Calculations on a (10-13) slab of trigonal GeSiTe₃ (P-31m, #162) with r2SCAN meta-GGA yield an E_vac − EF of 4.93 eV. Calculations on NaZn(SO4)F (C2/c) with HSE06 hybrid DFT yield a computed minimum direct energy gap of 6.75 eV. Calculations on hexagonal ZnCu₄Y (P-6m2, #187) with r2SCAN meta-GGA yield an electrical resistivity due to phonon scattering at 300 K in the direction of highest conductivity, calculated with r²SCAN of 12.28 μΩ cm. With r2SCAN+rVV10, we obtain for orthorhombic SrLiSb (Pnma, #62) a net magnetic moment μ of 0.00 μB per atom.